Simulation summary

With r2SCAN+rVV10, we obtain for a Cl atom (bonded to In of the surface) of the adsorbed product of the step TiCl4 → TiCl3* + Cl* on clean (110)-oriented InP surface (at a coverage of 0.68/nm²) (remark: the product may have lower forms) a d(Cl–In_surf) of 2.38 Å and a vertical position with respect to the top non-H surface atom prior to adsorption of 1.6 Å.